Simulation summary

When Se substituting for Br in AcOBr in P4/nmm (25% Se) is calculated with SCAN, the M_tot per cell is 1 μ_B and the maximum site-projected spin moment is 0.470 μ_B.
When YbPt2B in P6222 is calculated with PBEsol, the heat of formation is -0.87 eV atom⁻¹.